DFT results

KHTeOF4 in P21 was studied in hybrid DFT (HSE06), where its theoretical min. direct gap equals 6.97 eV.

Within r2SCAN+rVV10, Pd3Br2Cl4 in P-1 is found to have a theoretical min. direct gap of 0.83 eV.

ordered Hf0.5Ti0.5O2 in Pnc2 was studied in hybrid DFT (HSE06), where its theoretical min. direct gap equals 4.86 eV.

Within hybrid DFT (HSE06), AgBaTeCl in P4/nmm is found to have a theoretical min. direct gap of 2.18 eV.

Within hybrid DFT (HSE06), CsCuO in Cmcm is found to have a theoretical min. direct gap of 2.22 eV.

Within hybrid DFT (HSE06), HgAgBr3 in Cc is found to have a theoretical min. direct gap of 2.51 eV.

RbKTbNbO5 in P4/nmm was studied in DFT (r2SCAN) (remark: 4f levels left out), where its theoretical min. direct gap equals 4.01 eV.

Within r2SCANh, Ti2La3N5I2 in I4/mmm is found to have a theoretical min. direct gap of 2.09 eV, a calculated density of 5.86 g/cm³ and an energy above the lowest-energy combination of other phases of -111 meV per atom.

Within hybrid DFT (HSE06), LaCs2IO6 in R-3m is found to have a theoretical min. direct gap of 4.13 eV.

Within hybrid DFT (HSE06), orthorhombic zinc(II) chloride is found to have a theoretical min. direct gap of 5.64 eV.

Within hybrid DFT (HSE06), CuGeSeI in P3m1 is found to have a theoretical min. direct gap of 1.12 eV.

Within hybrid DFT (HSE06), magnesium indium selenide in I-4 is found to have a theoretical min. direct gap of 2.30 eV.

Within hybrid DFT (HSE06), BiLaNa2S4 in C2 is found to have a theoretical min. direct gap of 1.97 eV.

BiGdBr6 in R3 was studied in r2SCAN+rVV10, where its theoretical min. direct gap equals 3.31 eV.

Within DFT (r2SCAN), Cs2As4O7 in C2 is found to have a theoretical min. direct gap of 3.91 eV.

Mo2Sc3Rb5S10 in C2/m was studied in hybrid DFT (HSE06), where its theoretical min. direct gap equals 2.40 eV.

Tl2ZnBr4 in P21/m was studied in r2SCAN+rVV10, where its theoretical min. direct gap equals 3.77 eV.

Within hybrid DFT (HSE06), NaLuW in I-4 is found to have a theoretical min. direct gap of 5.26 eV.

Mn2NiF6 in C2/c was studied in r2SCAN+U, where its theoretical min. direct gap equals 4.01 eV.

Within DFT (PBE), VMnLiF6 in P42nm is found to have a theoretical min. direct gap of 0.30 eV.

Within hybrid DFT (HSE06), rubidium trichlorostannate in Pnma is found to have a theoretical min. direct gap of 1.98 eV.

Within hybrid DFT (HSE06), Na2Si3O7 in C2/c is found to have a theoretical min. direct gap of 6.82 eV.

Within hybrid DFT (HSE06), ScHTe in P-6m2 is found to have a theoretical min. direct gap of 1.19 eV.

CaSr2AsN in Imma was studied in hybrid DFT (HSE06), where its theoretical min. direct gap equals 1.11 eV.

Within DFT (r2SCAN), BaMg2F6 in P4/mmm is found to have a theoretical min. direct gap of 8.34 eV.

Fe2Na10O7 in Cm was studied in DFT (r2SCAN), where its theoretical min. direct gap equals 0.68 eV.

BeKAs in P63/mmc was studied in r2SCAN+rVV10, where its theoretical min. direct gap equals 1.45 eV.

Within hybrid DFT (HSE06), ThLaKTe4 in I212121 is found to have a theoretical min. direct gap of 1.73 eV.

Na5TlO3 in P3m1 was studied in hybrid DFT (HSE06), where its theoretical min. direct gap equals 2.04 eV, its calculated density equals 4.05 g/cm³ and its energy above the lowest-energy combination of other phases equals 66 meV per atom.

Cu3YS3 in R-3 was studied in hybrid DFT (HSE06), where its theoretical min. direct gap equals 2.54 eV. In the lab, Cu3YS3 (trigonal, P-3) shows a band gap of 1.78 eV (conductivity).

Within hybrid DFT (HSE06), TiBAsO6 in P1 is found to have a theoretical min. direct gap of 5.77 eV, a calculated density of 3.30 g/cm³ and an energy above the lowest-energy combination of other phases of 45 meV per atom.

Within hybrid DFT (HSE06), zinc metaborate in I-4 is found to have a theoretical min. direct gap of 7.35 eV.